First-principles data

InI (Cmcm), external pressure of 3 GPa | PBEsol | longest center-to-vertex distance in the I coordination polyhedron: 3.280 angstrom | volumetric change: -9.959 %